Computed values

With VASP (PBEsol with hybrid band edges), we obtain for Si, doped with 10^16.1 cm⁻³ In and 10^20 cm⁻³ Sn, grown at 550 °C with 10^0 bar of hydrogen (remark: in holes, at the solubility limit) a log10 of the doping limit per cubic centimeter of 13.38.

With HSE06 defect energies with mass action, we obtain for WSe₂:Nb (N_Nb = 10^20.7 cm⁻³, T_growth = 1100 °C, anion share = 0.5) (remark: in holes, at the solubility limit) a log10 of the doping limit per cubic centimeter of 21.03.